{"formula": "TiSi", "sg": "Pnma, #62", "case": "vacancy-mediated migration of nickel, Ti-site substitution plus Ti vacancy, b < c < a cell convention", "xc": "optB86b-vdW on r2SCAN geometries", "remark": "not checked against measurements; activation energies built on it missed their lab check", "Em along [010] [eV]": 3.13, "upper bound on the migration barrier for three-dimensional diffusion [eV]": 3.58, "peak energy of the highest impurity–vacancy exchange step, measured from the most strongly bound impurity–vacancy pair [eV]": 0.86}
{"formula": "IrAl", "sg": "Pm-3m, #221", "case": "vacancy-mediated migration of manganese, Al-site substitutional–vacancy pair, vacancy also on the Al site", "xc": "PBEsol on r2SCAN geometries", "remark": "not checked against measurements; activation energies built on it missed their lab check", "migration energy for three-dimensional diffusion [eV]": 3.00, "peak energy of the highest impurity–vacancy exchange step, measured from the most strongly bound impurity–vacancy pair [eV]": 3.00}
{"formula": "Ti2AlC", "sg": "P6_3/mmc, #194", "case": "vacancy-mediated migration of antimony, Al-site substitutional–vacancy pair, vacancy also on the Al site", "xc": "r²SCAN", "remark": "not checked against measurements; activation energies built on it missed their lab check", "in-plane migration barrier, (001) plane [eV]": 0.93, "peak energy of the highest impurity–vacancy exchange step, measured from the most strongly bound impurity–vacancy pair [eV]": 0.75}
{"formula": "diffusion of the pair of substitutional S and a vacancy on Si sites along the coincidence interface of Si-terminated CoSi2(111) with Si-terminated 3C-SiC(111)", "case": "commensurate 9:13 interface supercell, rotated 13.9°, SiC strained 1.5%/1.5%", "xc": "RPBE", "remark": "the same calculation in r2SCAN missed its lab check; an idealized interface", "activation energy for migration along [-101] [eV]": 2.37, "activation energy for migration along [1-21] [eV]": 2.37, "minimum migration barrier over directions, relative to the bulk value [eV]": 0.64, "migration barrier in the easiest direction minus the bulk's, plus the segregation energy [eV]": -0.86}
{"formula": "Ni2Si", "sg": "Pnma, #62", "case": "vacancy-mediated migration of lithium, substitutional on the Ni site, paired with a Ni vacancy, b < a < c setting", "xc": "r²SCAN", "remark": "not checked against measurements; activation energies built on it missed their lab check", "Em along [010] [eV]": 1.41, "upper limit of the migration energy within the (001) plane [eV]": 1.46, "upper bound on the migration barrier for three-dimensional diffusion [eV]": 1.63, "peak energy of the highest impurity–vacancy exchange step, measured from the most strongly bound impurity–vacancy pair [eV]": 1.34}
{"formula": "c-BN", "case": "migration of the vanadium interstitial, path: the lowest for long-range travel, charge +2", "xc": "GGA-PBEsol", "remark": "a change of spin could lower the barrier; not checked against measurements", "migration barrier [eV]": 1.96}
{"formula": "Pd2Si", "sg": "P-62m, #189", "case": "vacancy-mediated migration of tungsten, Pd-site substitutional–vacancy pair, vacancy also on the Pd site", "xc": "r²SCAN", "remark": "not checked against measurements; activation energies built on it missed their lab check", "Em along [001] [eV]": 1.54, "upper bound on the migration barrier for three-dimensional diffusion [eV]": 2.06, "peak energy of the highest impurity–vacancy exchange step, measured from the most strongly bound impurity–vacancy pair [eV]": 1.54}
{"formula": "Mo3Al", "sg": "Pm-3n, #223", "case": "vacancy-mediated migration of rhenium, Mo-site substitutional–vacancy pair, vacancy also on the Mo site", "xc": "optB86b-vdW on r2SCAN geometries", "remark": "not checked against measurements; an upper bound; activation energies built on it missed their lab check", "Em along [100] [eV]": 3.39, "upper bound on the migration barrier for three-dimensional diffusion [eV]": 3.66, "peak energy of the highest impurity–vacancy exchange step, measured from the most strongly bound impurity–vacancy pair [eV]": 2.16}